Calculated properties

We ran PBEsol on r2SCAN geometries on vacancy-assisted Ga migration in cubic aluminum (#225) (occupying the Al lattice site, associated with a missing Al atom) (remark: not checked against measurements) and found that its migration barrier (in all three dimensions) is 0.64 eV, its top of the highest hop in which the guest moves (above the lowest guest-vacancy pair) is 0.40 eV and its solute-vacancy binding energy (positive if they attract) is 0.07 eV. When Ta replacing Mg in normal spinel magnesium aluminate is calculated with DD-RSH-CAM, the distance from the Ta atom to its nearest neighbour, O (charge 0) is 1.99 Å, the displacement of the Ta atom from the lattice site (charge 0) is 0.35 Å, the distance from the Ta atom to its nearest neighbour, O (charge -1) is 1.94 Å, the displacement of the Ta atom from the lattice site (charge -1) is 0.41 Å, the distance from the Ta atom to its nearest neighbour, O (charge -2) is 1.98 Å and the displacement of the Ta atom from the lattice site (charge -2) is 0.45 Å. When (La, Nb) co-doped monoclinic ZrO2 (P21/c) with 6.25% La and 6.25% Nb on the cation sites (εxx = εyy = -2% referred to the polar phase's (001) plane, this phase's own lowest-energy orientation, one SQS realization, Zr28La2Nb2O64) is calculated with HSE06 on r2SCAN+rVV10 geometries (remark: not checked against measurements), the energy relative to the polar Pca21 film is -36.1 meV per formula unit. When Sc replacing Zn in rhombohedral indium gallium zinc oxide (#160) (modeled as ordered, q = +1 defects at 1E20/cm³, no phonon scattering by electrons or holes) is calculated with r2SCAN + T-matrix and Boltzmann transport (remark: this method missed its lab check on dopants that give free carriers; the defect's scattering is probably a little low; the real, disordered material conducts heat much less well), the mean phonon-defect scattering rate from the force-constant change alone (0.5 THz) is 0.0030 ns⁻¹, the mean phonon-defect scattering rate from the force-constant change alone (1 THz) is 0.042 ns⁻¹, the mean phonon-defect scattering rate from the force-constant change alone (1.5 THz) is 0.25 ns⁻¹ and the mean phonon-defect scattering rate from the force-constant change alone (2 THz) is 0.83 ns⁻¹. When As on B's site next to C on As's site in cubic BAs (F-43m) (charge -1, C3v symmetry, local vibrational mode: the 3rd highest of 4, in a phonon gap) is calculated with DFT-r2SCAN (remark: its lab check passed, but had no case like this; the cell may be too small; may depend on the cell's size and k-points), the isotope shift of the harmonic wavenumber (¹³C in place of ¹²C at the defect's C) is -11.6 cm-1. When the reactant complex of the gas-phase protolysis Ti(OH)3Cl + H2O → Ti(OH)4 + HCl (singlet) is calculated with PBE0-D3(BJ)//ωB97X-D3(BJ) (remark: not checked against measurements), the enthalpy at 298 K relative to the separated reactants is -33.7 kJ/mol. We ran DFT (LDA) on polar orthorhombic (Pca21) Hf0.5Zr0.5O2 with Sr on 3.12% of the cation sites and compensating vacancies on 1.56% of the O sites ((001) film at +2% biaxial strain, one quasi-random Zr16Hf15SrO63 cell, uniform polarization reversal with the polar and spacer layers swapping roles) (remark: not checked against measurements) and found that its energy of the reversed state relative to the start, with the dopants left in place is 14.5 meV per formula unit and its spontaneous polarization (half the charge switched along c) is 46.2 μC/cm². When the reaction SnI* + 3 F* → Sn vacancy + SnF3I(g) at a top Sn atom (originally bonded to 5 O and 1 F) on fluorinated rutile SnO2(110), with 9.3 F per nm² (1.29 nm² cell) is calculated with RPBE//r2SCAN+rVV10 (remark: not checked against measurements; sensitive to the slab's thickness), the desorption energy of the etch product is 2.16 eV.